Computed values

We ran RPBE on r2SCAN geometries on V_Os migration in OsAl (Pm-3m, #221) (self-diffusion) (remark: not checked against measurements; an upper bound; activation energies built on it missed their lab check) and found that its 3D migration barrier is 2.72 eV.